Simulation summary

## Si(100)-(2×1), with one OH and one H on each dimer, and every OH on the same side of the row, then modified (OH replaced by F: 0.8 per nm²), recoil ejection of F from the surface, kick along the outward normal to the F atom, which has 1 F-Si bond to the surface and lies 0.59 Å below the highest atom, 1.18 nm² cell at 0 K
r2SCAN meta-GGA results
initial length of the F–Si bond to the surface: 1.63 angstrom
q_Bader of the kicked F (before the kick): -0.87 e